Calculated properties

Calculations on the S_O defect in Fr₂VOF₅ (I4mm, tetragonal) (sublattice concentration 1/4) with r²SCAN yield a lattice parameter a of 6.554 Å, a unit-cell edge length c of 9.243 Å, a ⟨dNN⟩ at the dopant site of 2.096 Å and a per-atom volume change ΔV/V0 of 2.605 %.
Calculations on the Pb_S⁰ defect (next to 6 Pb) in BaPb₂S₃ (P3̄m1, trigonal) (24 atoms per supercell) with r²SCAN (remark: doubtful) yield a largest single-site spin moment (m_max) of 0.571 μB.